Calculated properties

Crystal	Case	Method	Largest principal self-force constant with all other atoms frozen [eV/Å²]	on-site IFC (intermediate axis, other atoms fixed) [eV/Å²]	Minimum principal value of the onsite force-constant tensor Φii (all other atoms clamped) [eV/Å²]
m-HfO2	substitutional S on the O site, charge -1, at a 3-fold site of O, C1 symmetry, atom: the defect's S, with 3 Hf and 5 O as neighbours	r²SCAN	31.3	12.5	5.65